DFT results

Calculations on Zr3Ta2Si3 (space group P6_3/mcm) with GGA-PBE yield a calculated bandgap energy of 0.00 eV.

Calculations on SrBaTi2O6 (space group P4/mmm) with AM05 yield a calculated bandgap energy of 1.77 eV. Experimentally, Ba0.5Sr0.5TiO3 (alloy, Pm-3m) has an optical gap of 3.05 eV (film, spin-coated at 5500 rpm on Si(100), annealed 850 C, reflectance Tauc plot).

Calculations on Y3GeN3O2 (space group Fmm2) ((001) in-plane biaxial strain of +0.75%) with HSE06@PBE yield a calculated bandgap energy of 3.62 eV.

Calculations on BaLaSn2O6 (space group R32) (at 3 GPa) with GGA-PBE yield a calculated bandgap energy of 0.00 eV.

With GGA-PBEsol, we obtain for La2ScAlO6 (space group P4/mmm) a calculated bandgap energy of 2.87 eV.

With GGA-PBEsol, we obtain for Zr2Ta3C5 (space group C2/m) a calculated bandgap energy of 0.00 eV.

With GGA-PBE, we obtain for HfMoNb2Si4 (space group Pmmm) (at 20 GPa) a calculated bandgap energy of 0.00 eV.

Calculations on cubic RbPbI3 (space group Pm-3m) with GGA-PBEsol yield a calculated bandgap energy of 1.40 eV.